Computed values

We ran optB88-vdW on hcp Dy (P63/mmc) (remark: 4f moments left out) and found that its Dy spin moment is 0.00 Bohr magnetons. As measured, it has an ordered moment of 9.5 μB (for Dy, same in ferromagnetic and helical states, neutron diffraction).